methylated silica glass (SiCOH) with three Si atoms per methyl group (simulation cell Si30C10O55H30), reaction Si-CH3 + H2O → Si-OH + CH4 of one molecule with one Si-CH3 bond, single typical site: bond length 1.83 Å, Si under attack with 3 O and 1 C neighbors, departing C with 3 H and 1 Si neighbors and angles to the bond of 110°, 111° and 111° by r²SCAN on r²SCAN+rVV10 geometries (remark: not checked against measurements; the glass is a bond-switching model) → energy of the molecule beside the bond before it reacts (relative to the free gas and the empty glass) -0.34 eV
Nb(110) with a terrace Cl coverage of 0.8 nm⁻², etch step *NbOCl + *Cl → NbOCl2(g) (the Nb is an adatom, and takes Cl from the terrace), A = 1.23 nm² per surface cell by r²SCAN+rVV10 (remark: the saddle may be that of another motion) → zero-point correction to the activation barrier -0.01 eV
Y-for-Ta substitution in amorphous Ta4N5, mean of the per-site values by r²SCAN (remark: not checked against measurements; a learned potential made the glass; only 2 sites gave a value; sites were chosen for an easy hop of the host's atom) → binding energy to a neighbouring Ta vacancy (positive if they attract) 0.22 eV, barrier to hop into a neighbouring Ta vacancy 1.13 eV, activation energy of the vacancy hop relative to Ta's own (barrier difference less binding) -0.45 eV
Li2La2Ge3 (Cmcm), r2SCAN structure, axes a < c < b by r²SCAN + Boltzmann transport with a constant mean free path (remark: not checked against measurements) → transverse orbital magnetoresistance Δρ/ρ (averaged over three axes, with field times mean free path at 100 T nm) 9.7 %, transverse orbital magnetoresistance Δρ/ρ (averaged over three axes, with field times mean free path at 1000 T nm) 240 %, longitudinal orbital magnetoresistance Δρ/ρ (averaged over three axes, with field times mean free path at 100 T nm) 4.3 %, longitudinal orbital magnetoresistance Δρ/ρ (averaged over three axes, with field times mean free path at 1000 T nm) 42 %
a-InGaZnO (In:Ga:Zn = 10:1:1), O atom (bonded to 4 In; 3.25 Å from the defect) at interstitial H (charge -1; as a hydroxyl; nearest metals In at 2.6 Å, In at 2.6 Å, In at 2.8 Å, In at 2.9 Å and In at 3.0 Å) by HSE06 on r²SCAN geometries (remark: such values missed their lab check; a learned potential made the glass; it may ionize in a larger cell; metals trap two of the electrons, and in HSE06 such forms are almost never as stable as charge +1; includes a lasting rearrangement of the glass) → quadrupole coupling C_Q of ¹⁷O -1.55 MHz
reaction Ir(hfac)* + H* → Ir* + Hhfac* on Ir(211), Hhfac: hexafluoroacetylacetone (enol), hfac: hexafluoroacetylacetonate by harmonic transition-state theory on rev-vdW-DF2 (remark: this method missed its lab check on barriers; the saddle is only one stage's, and another may be higher; DFT didn't follow the whole path) → log10 of the forward rate constant in s⁻¹ (200 °C, per site at unit coverages) -6.0, log10 of the forward rate constant in s⁻¹ (300 °C, per site at unit coverages) -2.6, log10 of the forward rate constant in s⁻¹ (400 °C, per site at unit coverages) -0.2, log10 of the backward rate constant in s⁻¹ (300 °C, per site at unit coverages) 2.1
gas-phase dissociation SnH2Ph → SnHPh + H by B2GP-PLYP-D3(BJ)//ωB97X-D3(BJ) (remark: not checked against measurements) → bond dissociation energy at 0 K 1.78 eV
β-Si3N4(0001) with 6.0 NH2 and 6.0 NH per nm², band of the symmetric N-H stretch of weakly hydrogen-bonded NH2 bonded to Si (one mode per cell) at the reacting site after the step N-MoCl4* + NH3 → N-MoCl3(NH2)* + HCl (earlier: MoCl5 binds at N-H and loses Cl as HCl; one surface proton had also moved), 1.5 nm² cell by rev-vdW-DF2 (remark: such values missed their lab check in r2SCAN+rVV10; the product may have lower forms) → harmonic wavenumber 3378 cm-1